First-principles data

Ag$_5$RuY$_6$ in No. 65 by r2SCAN -> average Bader charge of Y 1.57 e, average Bader charge of Ru -2.20 e, average Bader charge of Ag -1.45 e
lanthanum chromate(V) in I4<sub>1</sub>/amd by r2SCAN+U -> average Bader charge of La 2.25 e, average Bader charge of Cr 2.12 e, average Bader charge of O -1.09 e
SnAgCa$_2$ in No. 225 by r2SCAN -> average Bader charge of Ca 1.35 e, average Bader charge of Ag -0.95 e, average Bader charge of Sn -1.75 e
Pd3Ag13 in Amm2 by r2SCAN -> average Bader charge of Pd -0.21 e, average Bader charge of Ag 0.05 e
RhCo$_2$Ta$_2$ in No. 127 by r2SCAN -> average Bader charge of Ta 1.31 e, average Bader charge of Co -0.91 e, average Bader charge of Rh -0.81 e
Al$_8$Zn$_3$Ir$_2$ in No. 65 by r2SCAN -> average Bader charge of Ir -4.73 e, average Bader charge of Zn -1.11 e, average Bader charge of Al 1.60 e
ZrAuKTe$_3$ in No. 11 by r2SCAN+rVV10 -> average Bader charge of K 0.79 e, average Bader charge of Au -0.37 e, average Bader charge of Zr 1.81 e, average Bader charge of Te -0.75 e
BiPdSnO6 in P-31c by r2SCAN -> average Bader charge of Bi 2.29 e, average Bader charge of Pd 1.55 e, average Bader charge of Sn 2.55 e, average Bader charge of O -1.06 e
Al$_2$In$_3$La$_3$ in No. 63 by r2SCAN -> average Bader charge of La 1.25 e, average Bader charge of In -1.15 e, average Bader charge of Al -0.14 e
orthorhombic C3H7CdNO6 in Pna21, No. 33 by r2SCAN+rVV10 -> average Bader charge of N -1.18 e, average Bader charge of H 0.32 e, average Bader charge of Cd 1.41 e, average Bader charge of C 1.71 e, average Bader charge of O -1.26 e
Ta$_2$EuRaO$_7$ in No. 71 by r2SCAN -> average Bader charge of Ra 1.68 e, average Bader charge of Eu 1.74 e, average Bader charge of Ta 2.96 e, average Bader charge of O -1.34 e
Nb2FeCoIr2Zn2 in P-4m2 by r2SCAN -> average Bader charge of Nb 1.30 e, average Bader charge of Fe 0.06 e, average Bader charge of Co -0.12 e, average Bader charge of Ir -1.52 e, average Bader charge of Zn 0.25 e
PtNiMg$_2$ in No. 65 by r2SCAN -> average Bader charge of Mg 1.59 e, average Bader charge of Ni -1.11 e, average Bader charge of Pt -2.08 e
AgNi$_2$Y$_3$ in No. 123 by r2SCAN -> average Bader charge of Y 1.52 e, average Bader charge of Ni -1.61 e, average Bader charge of Ag -1.32 e
SnPt$_3$Ni in No. 62 by r2SCAN -> average Bader charge of Ni 0.42 e, average Bader charge of Pt -0.53 e, average Bader charge of Sn 1.16 e
SnN$_2$H$_4$F$_2$ in No. 12 by r2SCAN+rVV10 -> average Bader charge of Sn 2.48 e, average Bader charge of N -1.38 e, average Bader charge of H 0.46 e, average Bader charge of F -0.79 e